First-principles data

When an O atom (bonded to 1 In, 2 Ga and 1 Zn at 1.91 to 2.25 Å) in amorphous InGaZnO4 quenched at 270 K/ps (sample 5, generated by quenching, no defect introduced) is calculated with r2SCAN with semicore states (remark: such values missed their lab check; a learned potential made the glass; the sign means little, as η is near 1), the ¹⁷O quadrupolar coupling constant C_Q is -2.24 MHz.